According to DD-RSH-CAM, an Er dopant on an In site in cubic ordered In0.25Al0.75As (#215) (alloy with ordered site occupancies) has a nearest-neighbour distance dNN of Er (neighbour: As), charge 0 of 2.72 Å and a displacement of Er from the lattice site in charge state 0 of 0.02 Å.